DFT results

Na6LiCuS4 (space group No. 12)
functional: revPBE
remark: doubtful: it includes the strain energy of another functional's geometry
ΔHf: -1.0 eV/atom

ordered GeS0.4Se0.6 (space group No. 71)
functional: DFT (PBE)
ΔHf: -0.2 eV/atom

ordered Sc0.5Al0.5N (space group No. 8)
functional: SevenNet-0 (machine-learned potential)
remark: doubtful: it relaxed to a cell whose proportions differ from the given one's by over 8%
ΔHf: -1.5 eV/atom

SnCSi2O8 (space group P3m1)
functional: DFT (PBEsol)
ΔHf: -1.9 eV/atom